Q: What does DFT-PBEsol give for CaLi2Ge in Fm-3m?
A: The density of states within about 0.4 eV of the Fermi level is 0.119 states/eV per atom.

Q: What does DFT (r2SCAN) give for AlNb4SiC2 in P-6m2?
A: The density of states within about 0.4 eV of the Fermi level is 0.362 states/eV per atom.

Task: estimate the DFT-PBEsol result for GaPt5As in P4/mmm.
Answer: density of states within about 0.4 eV of the Fermi level 0.229 states/eV per atom

Task: estimate the hybrid DFT (HSE06) result for Ge_Ga in GaMo2C MAX phase (site fraction 1/8).
Answer: density of states within about 0.4 eV of the Fermi level 0.429 states/eV per atom

Task: estimate the OFR2 result for AuPt8 in I4/mmm.
Answer: density of states within about 0.4 eV of the Fermi level 1.483 states/eV per atom

Q: What does HISS+SOC give for Na substituting for Al in Ti2AlN in P63/mmc (1 in 8)?
A: The density of states within about 0.4 eV of the Fermi level is 0.339 states/eV per atom.

Q: What does rVV10 give for Pb substituting for Ga in UGa3 in Pm-3m (1 in 24)?
A: The density of states within about 0.4 eV of the Fermi level is 1.026 states/eV per atom, the net spin moment of the cell is 0.000 μB and the largest spin moment on one atom is 2.103 μB.

Q: What does DFT (LDA) give for Sc8CdGa23 in P4/mmm?
A: The density of states within about 0.4 eV of the Fermi level is 0.356 states/eV per atom.

Task: estimate the r2SCAN+SOC result for P_Se in Pd5Se2 in P-1 (site fraction 1/8).
Answer: density of states within about 0.4 eV of the Fermi level 0.554 states/eV per atom

Q: What does DFT (r2SCAN) give for Ga substituting for B in YbB2 in P6/mmm (1 in 36) (remark: doubtful)?
A: The density of states within about 0.4 eV of the Fermi level is 3.129 states/eV per atom.

Task: estimate the hybrid DFT (HSE06) result for Si substituting for Sb in Au5AgSb in P4/mmm (1 in 4) (remark: doubtful).
Answer: density of states within about 0.4 eV of the Fermi level 0.270 states/eV per atom

Q: What does r2SCAN+SOC give for Sn_Mo in cubic MoBaO3 (site fraction 1/8)?
A: The density of states within about 0.4 eV of the Fermi level is 0.372 states/eV per atom.

Task: estimate the r2SCAN+SOC result for Se_Te (site 1 of 3) in a sheet of Ta2Te3 (site fraction 1/18).
Answer: density of states within about 0.4 eV of the Fermi level 0.336 states/eV per atom

Task: estimate the DFT (r2SCAN) result for PdNb5Ti2 in I4/mmm.
Answer: density of states within about 0.4 eV of the Fermi level 1.370 states/eV per atom

Q: What does hybrid DFT (HSE06) give for ordered In0.5Ga0.5As in R-3m?
A: The density of states within about 0.4 eV of the Fermi level is 0.426 states/eV per atom.

Task: estimate the DFT (r2SCAN) result for In_Bi (site 1 of 2) in Bi4SnLa8Te3 in R-3m (site fraction 1/8).
Answer: density of states within about 0.4 eV of the Fermi level 0.371 states/eV per atom